DFT results

amorphous In-Ga oxide (In:Ga = 1:1), 36 In atoms, defect-free, quenched sample 5 by r²SCAN (remark: not checked against measurements; a learned potential made the glass) → mean initial-state In 1s binding-energy shift (of the 20 bonded to 5 O, relative to the mean of all) 0.09 eV, mean initial-state In 1s binding-energy shift (of the 15 bonded to 6 O, relative to the mean of all) -0.16 eV